Simulation summary

Q: What does PBEsol give for La2Ir2Al2Ga (C2/m, #12)?
A: The energy of formation is -0.75 eV per atom.

Q: What does r²SCAN give for the point defect La_Zr in Zr2Si (dizirconium silicide) (I4/mcm, #140) (1 out of 16)?
A: The density of states within about 0.4 eV of the Fermi level is 0.609 states/eV per atom.

Task: estimate the optB88-vdW result for Hf3Si2 (P4/mbm).
Answer: density of states within about 0.4 eV of the Fermi level 0.671 states/eV per atom

Q: What does HSE06 give for P substituting for As in Co4AsSb3 (Pmm2) (1 in 4) (remark: doubtful: it includes the strain energy of another functional's geometry)?
A: The substitution energy is -0.13 eV.

Task: estimate the r²SCAN+D3(BJ) result for the point defect Zr_Ta in 1T-tantalum(IV) sulfide (25% Zr doping).
Answer: density of states within about 0.4 eV of the Fermi level 0.428 states/eV per atom

Q: What does HSE03 give for Ga2AlAsTe3 (010) (Cm, #8) (8.2 Å thick film)?
A: The electron affinity is 4.00 eV.

Task: estimate the PBEsol result for HfTi2Ga2 (100) (P4/mbm, #127) (3.6 Å thick film).
Answer: density of states within about 0.2 eV of the Fermi level 1.355 states/eV per atom

Q: What does r²SCAN give for MgHf4S8 (C2/m)?
A: The lattice constant a is 12.43 Å, the lattice constant b is 7.201 Å and the lattice constant c is 8.742 Å.